First-principles data

According to DFT-HSE06, the titanium–oxygen complex ($\mathrm{Ti_{Hf}}$–$\mathrm{O_{i}}$) in monoclinic hafnium oxide (charge -1, spin 1/2, about C1 symmetry, nucleus: Hf with 8 O at 2.06 to 2.31 Å, 2.18 Å from the atom with the most spin) (remark: this charge is never the stable one; the isotropic part lacks core polarization) has a principal ¹⁷⁷Hf hyperfine value (smallest in size) of -19.4 MHz, a principal ¹⁷⁷Hf hyperfine value (middle in size) of -20.3 MHz and a principal ¹⁷⁷Hf hyperfine value (largest in size) of -22.0 MHz.